Simulation summary

## NiPd5C2 [C2, no. 5]
r2SCAN+rVV10 results
remark: doubtful: it includes the strain energy of another functional's geometry
heat of formation: 0.16 eV atom⁻¹

## IrRh5Pt2Al8 [Fmmm, no. 69]
LDA results
remark: doubtful: it includes the strain energy of another functional's geometry
heat of formation: -1.05 eV atom⁻¹

## ordered PtSe1.2Te0.8 [P-1, no. 2], Br substitutional on Se (Br_{Se}) (site 2 of 3), 1 in 12
BEEF-vdW results
density of states within about 0.4 eV of the Fermi energy: 0.392 states/eV per atom

## SrIn2N2 [P63/mmc, no. 194]
PBEsol results
cell volume per atom: 17.2 Å^3/atom

## SrRh6Ge3Si [P-6m2], Sb substituting for Si, 1 in 6
MS1 results
density of states within about 0.4 eV of the Fermi energy: 0.394 states/eV per atom

## tetragonal zircon bismuth vanadate, Y substitutional on Bi (Y_{Bi}), 1 in 6
r2SCAN results
lattice parameter a: 7.275 angstrom
unit-cell parameter c: 6.416 angstrom
avg. dopant–NN distance (8 neighbors): 2.394 angstrom
lattice volume change on a per-atom basis: -1.169 %

## Hf2ZrSiC4 [P3m1, no. 156]
PBEsol results
theoretical largest Eg near the Fermi energy: 0.926 eV
theoretical electronic gap between occupied and empty levels: 0.926 eV

## TiPdSi(10-10) slab [P-62m, no. 189], 3.7 Å film
PBEsol results
surface energy per unit area: 2.30 J/m2

## Ti3MoSi4 [Pm, no. 6], neutral antisite Ti on the Mo sublattice (Ti_{Mo}), 32-atom cell
r2SCAN results
mean outward NN displacement Δr around the defect: 0.001 angstrom
maximum atomic displacement in the host lattice: 0.036 angstrom

## ordered Al0.25In0.75N [Pm-3m, no. 221]
PBEsol results
bulk modulus B: 194 GPa

## Y6As5S [C2/m, no. 12], neutral S self-interstitial (S_{i}), 36-atom cell, from the pure elements
r2SCAN+rVV10 results
remark: doubtful: it includes the strain energy of another functional's geometry
defect formation enthalpy ΔHf: 1.47 eV

## TiCoPtGa(100) slab [I-4m2, no. 119], 3.9 Å film
SCAN+rVV10 results
theoretical band gap Eg: 0.00 eV

## BaCaCdPAs [Cmc21, no. 36]
PBEsol results
vt (polycrystal): 2.429 km/s
θD from the mean sound velocity: 268.5 K

## BaSr3Ni2H8 [Amm2]
HSE06 results
mean nearest-neighbour (NN) distance of barium for a coordination number of 8: 2.654 angstrom

## NaTl2AlF6(110) slab [Fm-3m, no. 225], 5.9 Å film
r2SCAN results
ionization energy: 7.15 eV

## ordered InAs0.375Sb0.625 [P-1, no. 2]
MVS results
density of states within about 0.4 eV of the Fermi energy: 0.430 states/eV per atom

## BaLaPd2Ga2, slab model of the (11-20) surface, about 9 Å thick
r2SCAN results
density of states within about 0.2 eV of the Fermi energy: 0.677 states/eV per atom

## In3Al2PSb4 [R3m], (11-20) surface, 8.8 Å film
PET-MAD-S 1.6 (machine-learned potential) results
surface energy per unit area: 0.52 J/m2

## ScZr4 [C2/m], neutral Zr interstitial, 30-atom cell
r2SCAN results
maximum atomic displacement in the host lattice: 2.140 angstrom

## thortveitite-type thulium disilicate
r2SCAN results
remark: not the ground state
magnetic moment per atom: 0.36 μ_B/atom

## ordered In0.4Al0.6P0.6Sb0.4 [R3m, no. 160], Mg substitutional on In (Mg_{In}) (next to 1 P and 3 Sb), 1 in 8
PBEsol results
remark: doubtful: the moment doesn't fit the electron count, so bands are partly filled on this k-mesh
theoretical electronic gap between occupied and empty levels: 0.000 eV

## Sc2RhZn [P4/mmm], (110) surface, 9.1 Å film
r2SCAN results
surface energy per unit area: 1.43 J/m2

## Au6Cu5In(001) slab [P2/m, no. 10], 13.3 Å film
PBEsol results
surface energy per unit area: 1.34 J/m2

## ordered Li2S0.5Se0.5(101) slab [P4/mmm, no. 123], 13.4 Å film
PBEsol results
ionization energy: 4.53 eV